Task: estimate the MACE-MPA-0+D3(BJ) (machine-learned potential) result for IrLiS<sub>2</sub> [P-3m1].
Answer: elastic tensor component C<sub>44</sub> 37.35 GPa, Poisson's ratio (Voigt–Reuss–Hill average) 0.249, polycrystalline longitudinal elastic wave velocity v<sub>l</sub> 4.240 km/s, polycrystalline shear wave velocity 2.452 km/s and Debye temperature from elastic constants 325.3 K